Simulation summary

| Formula | Space group | Case | Method | Result |
|---|---|---|---|---|
| α-GaAsO4 | - | (01-12)-oriented surface | r²SCAN | ionization potential 8.21 eV |
| monoclinic (NO2)2(S3O10) | Cc | (201)-oriented surface | r²SCAN+rVV10 | surface energy 0.23 J/m² |